r2SCAN gives triclinic Al3FeZr4 (P1) a magnetic moment per atom of 0.00 μB/atom.

r2SCAN gives trigonal sodium sulfite (P-3) a magnetic moment per atom of 0.00 μB/atom.

r2SCAN gives tetragonal lithium tungstate (I-42d) a magnetic moment per atom of 0.00 μB/atom.

r²SCAN+U predicts that K2NiF6 (Fm-3m) has a magnetic moment per atom of 0.00 μB/atom.

r²SCAN+rVV10 predicts that cubic VLi3S4 (P-43m) has a magnetic moment per atom of 0.00 μB/atom.

r2SCAN predicts that SrSmAl6 (P-6m2) (remark: 4f moments left out) has a magnetic moment per atom of 0.00 μB/atom.

r2SCAN predicts that monoclinic LaCa3Li3N4 (Pm) has a magnetic moment per atom of 0.00 μB/atom.

r2SCAN predicts that monoclinic AlNa3O3 (C2/m) has a magnetic moment per atom of 0.00 μB/atom.

r2SCAN gives monoclinic Bi2NiSm (P2_1/m) (remark: 4f moments left out) a magnetic moment per atom of 0.00 μB/atom.

PBE gives orthorhombic IrCs (Cmcm) a magnetic moment per atom of 0.00 μB/atom.

r²SCAN+rVV10 predicts that monoclinic Ba3Se4I2 (C2/c) has a magnetic moment per atom of 0.00 μB/atom.

r2SCAN predicts that tetragonal NpSbO (P4/nmm) has a magnetic moment per atom of 0.00 μB/atom.

r²SCAN+rVV10 predicts that tetragonal NbBa2O4 (I4/mmm) has a magnetic moment per atom of 0.00 μB/atom.

PBE gives CrIr3 (Pm-3m) a magnetic moment per atom of 0.30 μB/atom.

r2SCAN predicts that monoclinic RhAgF4 (P2_1/c) has a magnetic moment per atom of 0.00 μB/atom.

r2SCAN predicts that rhombohedral ScZn2CuS4 (R3m) has a magnetic moment per atom of 0.00 μB/atom.